## Ta2V3Rh (P63/mmc), Ti substituting for Ta, 1 in 12
r²SCAN+SOC results
ΔE_sub: 0.04 eV

## ZrSi2O6 (C2/c), S substituting for O (site 3 of 3), 1 in 24
hybrid DFT (HSE06) results
ΔE_sub: 4.19 eV

## B2 AlCo, Ni substitutional on Co, sublattice concentration 1/16
DFT (r2SCAN) results
ΔE_sub: -0.01 eV

## trigonal Na2O2Sr (P-3m1, No. 164), Ba substitutional on Sr, sublattice concentration 1/6
hybrid DFT (HSE06) results
ΔE_sub: 0.46 eV

## D019 WIr3 (P63/mmc), Zr substituting for W, 1 in 6
r²SCAN+rVV10 results
ΔE_sub: -1.95 eV

## monoclinic BiSb3Te3 (C2/m, No. 12), Se substitutional on Te (next to 3 Sb), sublattice concentration 1/18
r²SCAN+D3(BJ) results
ΔE_sub: -0.13 eV

## monoclinic HfSe3 (P2_1/m, No. 11), Ru substitutional on Se (site 3 of 3), sublattice concentration 1/24
N12 results
remark: doubtful: it includes the strain energy of another functional's geometry
ΔE_sub: 3.86 eV

## Ca2Ag4ZnAl3 (P-4m2), Li substituting for Ag (site 3 of 3), 1 in 16
hybrid DFT (HSE06) results
remark: doubtful: the cells may differ in a second way, such as a distortion that only some of them made, so their differences needn't come from the stated change
ΔE_sub: 0.34 eV